KCuPdSe5 (space group P2_1/m)
functional: DD-r2SCANH with spin-orbit coupling
calculated band-gap energy: 1.8 eV

LaRuSi2 (space group P2_1/m)
functional: DFT (r2SCAN)
calculated band-gap energy: 0.0 eV

CsS3 (space group P-1)
functional: r2SCAN+rVV10
calculated band-gap energy: 1.8 eV

CoCu3Al6 (space group P3m1)
functional: DFT (r2SCAN)
calculated band-gap energy: 0.0 eV

RbLiS (space group P2_13)
functional: hybrid DFT (HSE06)
calculated band-gap energy: 3.8 eV

barium ditelluride (space group I4/mcm)
functional: DD-r2SCANH with spin-orbit coupling
calculated band-gap energy: 1.3 eV

Rb2PbCrCl6 (space group P-1)
functional: r2SCAN+rVV10
calculated band-gap energy: 1.7 eV

SrMnTc2O6 (space group Pmn2_1)
functional: r2SCAN+U
calculated band-gap energy: 1.3 eV

LiTlHgTe2 (space group I-4m2)
functional: hybrid DFT (HSE06)
calculated band-gap energy: 1.3 eV

FePd4P (space group Cmcm)
functional: DFT (r2SCAN)
calculated band-gap energy: 0.0 eV

BaRh2Sn2 (space group P4/nmm), no spin
functional: DFT (r2SCAN)
calculated band-gap energy: 0.0 eV

Cs3Au2Cl (space group Cmcm)
functional: hybrid DFT (HSE06)
calculated band-gap energy: 1.8 eV

Mn(ClO4)2 (space group R-3)
functional: r2SCAN+U
calculated band-gap energy: 5.2 eV

Li3TiCl6 (space group C2/m)
functional: r2SCAN+U+rVV10
calculated band-gap energy: 1.8 eV

ilmenite-type CoVO3 (space group R-3)
functional: r2SCAN+rVV10
calculated band-gap energy: 0.6 eV

Mn2IrP2 (space group P4_2/nmc)
functional: DFT (r2SCAN)
calculated band-gap energy: 0.0 eV

huntite-type yttrium ferroborate (space group R32)
functional: r2SCAN+U
calculated band-gap energy: 2.7 eV

CsB2F7 (space group P2_12_12)
functional: DFT (PBE)
calculated band-gap energy: 7.8 eV

BaCdHf2Se6 (space group P-31m)
functional: hybrid DFT (HSE06)
calculated band-gap energy: 2.0 eV

CdGeO3 ilmenite (space group R-3)
functional: DFT (PBE)
calculated band-gap energy: 1.4 eV

TlSbSe2 (space group P2_1/m)
functional: hybrid DFT (HSE06)
calculated band-gap energy: 1.0 eV
expt.: TlSbSe2 (monoclinic, P21): band gap = 0.82 eV (single crystal)

rhombohedral BiAlO3
functional: HSE06+D3
calculated band-gap energy: 4.1 eV

LuMn6Ge4Si2 (space group P6/mmm)
functional: DFT (PBEsol)
calculated band-gap energy: 0.0 eV

uranic oxide (space group P2/m)
functional: r2SCAN+rVV10
calculated band-gap energy: 1.2 eV
expt.: UO3 (phase not stated): band gap = 2.3 eV

RbK2AgO2 (space group Pnnm)
functional: hybrid DFT (HSE06)
calculated band-gap energy: 2.9 eV

PrNi2Ge2 (space group I4/mmm)
functional: DFT (PBE)
remark: 4f levels left out
calculated band-gap energy: 0.0 eV

TaOF3 (space group P21), start: r²SCAN
functional: GW (G₀W₀@r2SCAN)
calculated band-gap energy: 7.3 eV

CaCdSn (space group P-62m)
functional: DFT (PBE)
calculated band-gap energy: 0.0 eV

Na3Ni3PtO8 (space group C2/m)
functional: r2SCAN+U
calculated band-gap energy: 0.2 eV

rhombohedral caesium lead fluoride
functional: hybrid DFT (HSE06)
calculated band-gap energy: 4.8 eV

NaCrPO4 (space group P-1)
functional: r2SCAN+U+rVV10
calculated band-gap energy: 2.7 eV

CuFe5O8 (space group F-43m)
functional: r2SCAN+U
calculated band-gap energy: 0.2 eV